First-principles data

When an AgIrO$_2$(0001) slab (space group R$\bar{3}$m) is calculated with DFT-r2SCAN, the work function φ is 4.67 eV. We ran DFT-r2SCAN on an Ir$_5$Ge$_3$(01$\bar{1}$2) slab (space group R$\bar{3}$m) and found that its work function φ is 4.95 eV. We ran DFT-r2SCAN on the (0001) surface of Ga4Ti7O16 (space group P63/mmc) and found that its work function φ is 4.73 eV. When the (30-32) surface of Sm6Os5Be7 (space group P63/mcm) is calculated with DFT-r2SCAN, the work function φ is 3.15 eV. We ran DFT-r2SCAN on a Fe$_2$Pd$_7$(40$\bar{3}$) slab (space group C2/m) and found that its work function φ is 4.73 eV. When a tetragonal PdBi$_2$(001) slab is calculated with DFT-r2SCAN, the work function φ is 3.76 eV. When the (101) surface of HfSb2 (space group P4/nmm) is calculated with r2SCAN+rVV10, the work function φ is 4.75 eV. We ran DFT-r2SCAN on a ScTi$_2$Mo$_2$Tc$_2$(10$\bar{1}$0) slab (space group R$\bar{3}$m) and found that its work function φ is 3.72 eV. When a TiMnAl(103) slab (space group Imma) is calculated with DFT-r2SCAN, the work function φ is 4.16 eV. When a NiZn$_3$(110) slab (space group I4/mmm) (NSP calculation) is calculated with DFT-r2SCAN, the work function φ is 4.56 eV. When a Pt$_4$CuAl(111) slab (space group Cmmm) is calculated with DFT-r2SCAN, the work function φ is 4.90 eV. We ran DFT-r2SCAN on a Ni$_2$As(101) slab (space group P4/nmm) (NSP calculation) and found that its work function φ is 4.74 eV. We ran DFT-r2SCAN on a Sc$_2$MoAl$_3$(11$\bar{2}$3) slab (space group R$\bar{3}$m) and found that its work function φ is 3.95 eV. We ran DFT-r2SCAN on the (010) surface of YMg2Au (space group Cmcm) and found that its work function φ is 2.96 eV. When a MnAl$_2$Ge(112) slab (space group P4/nmm) is calculated with DFT-r2SCAN, the work function φ is 4.23 eV. We ran DFT-r2SCAN on the (10-11) surface of Pd3Ga2Sn4 (space group P-3m1) and found that its work function φ is 4.37 eV.